Task: estimate the r2SCAN meta-GGA result for Si on As's site next to Zn on Ga's site in zinc-blende GaAs [F-43m] (charge 0) (remark: such values missed their lab check, which had only other elements; one k-point can split like atoms by about 0.3 eV).
Answer: initial-state Ga 2p core-level binding-energy shift relative to the perfect crystal, averaged over 3 atoms 3.0 Å from the defect center -0.42 eV, initial-state Ga 2p core-level binding-energy shift relative to the perfect crystal, averaged over 2 atoms 4.2 Å from the defect center -0.14 eV, gallium 2p initial-state core-level shift (CLS) in binding energy with respect to the pristine crystal, for the one atom with the lower value among 2 inequivalent types 5.0 Å from the center of the defect -0.03 eV and gallium 2p initial-state chemical shift in binding energy, referenced to the perfect lattice and averaged over the 2 atoms in the higher-valued of 2 distinct sets lying 5.0 Å from the centre of the defect 0.03 eV

Q: What does r2SCAN meta-GGA give for a nearest-neighbor Ca_Ga–Ga_i pair in wurtzite GaN (charge 0) (remark: such values missed their lab check, which had only other elements)?
A: The initial-state Ga 2p core-level shift ΔEB with respect to the perfect crystal for the atom at 1.9 Å from the defect centre is 0.54 eV, the initial-state Ga 2p core-level binding energy shift relative to pristine bulk for an atom 2.1 Å from the defect center (3rd highest value among 3 inequivalent site types at that distance) is 0.33 eV, the initial-state Ga 2p core-level binding energy shift relative to the pristine crystal for an atom 2.1 Å from the defect center (2nd highest value among 3 inequivalent site types at that distance) is 0.46 eV, the initial-state Ga 2p ΔBE referenced to the defect-free host (1 atom, distance to defect center 2.1 Å, algebraic maximum over 3 nonequivalent sites at that distance) is 0.52 eV, the gallium 2p initial-state core-level shift (CLS) in binding energy with respect to the pristine crystal, for the one atom with the lower value among 2 inequivalent types 3.8 Å from the center of the defect is 0.22 eV and the initial-state Ga 2p core-level binding energy shift relative to the pristine crystal for an atom 3.8 Å from the defect center (higher value of 2 inequivalent site types at that distance) is 0.39 eV.

Q: What does r2SCAN meta-GGA give for Re on Ga's site in beta-Ga2O3 [C2/m] (charge +4, on the Ga site with 4 O at 1.84 to 1.87 Å) (remark: such values missed their lab check, which had only other elements)?
A: The initial-state Ga 2p core-level binding-energy shift relative to the perfect crystal, averaged over 2 atoms 3.0 Å from the defect center is 1.58 eV, the gallium 2p initial-state core-level shift (CLS) in binding energy with respect to the pristine crystal, for the one atom with the lower value among 2 inequivalent types 3.3 Å from the center of the defect is 1.22 eV, the gallium 2p initial-state chemical shift in binding energy, referenced to the perfect lattice and averaged over the 2 atoms in the higher-valued of 2 distinct sets lying 3.3 Å from the centre of the defect is 1.55 eV and the initial-state Ga 2p core-level shift ΔEB with respect to the perfect crystal for the atom at 3.7 Å from the defect centre is 1.49 eV.